| Crystal | Symmetry | System | Method | Remark | κ_lat(200 K) [W/mK] | κ_lat(400 K) [W/mK] | κ_lat(600 K) [W/mK] |
|---|---|---|---|---|---|---|---|
| 3C-SiC | F-43m | Be on Si's site, charge -1, 1 unpaired electron, no free-carrier scattering, 1e20 defects/cm³ | r2SCAN + T-matrix and Boltzmann transport | this method missed its lab check on dopants that give free carriers; the defect's scattering is probably a little low; leaves out scattering by the defect's spin or reorientation; may not be converged in the phonon mesh | 437 | 221 | 152 |
| wurtzite aluminum nitride | - | nitrogen-site bromine, charge state +2, free-carrier scattering neglected, defect concentration 1 × 10²⁰ cm⁻³, directionally averaged | HSE06 (partly with r2SCAN force constants) + T-matrix and Boltzmann transport | the same calculation in r2SCAN missed its lab check on dopants that give free carriers; the defect's scattering is probably a little low | 178 | 99.2 | 72.3 |
| beta-gallium(III) oxide | C2/m, #12 | gallium-site erbium, octahedral Ga position, charge q = 0, defect density 1e20 cm⁻³, isotropic average | r2SCAN + T-matrix and Boltzmann transport | this method missed its lab check | 20.9 | 10.7 | 7.33 |
| cubic diamond (carbon) | - | substitutional molybdenum, defect charge +1, spin moment 1 μB, 1×10²⁰ defects per cm³, phonon-electron scattering not included | r2SCAN + T-matrix and Boltzmann transport | this method missed its lab check on dopants that give free carriers; leaves out scattering by the defect's spin or reorientation; rough, as its electronic state depends on the k-points | 437 | 350 | 337 |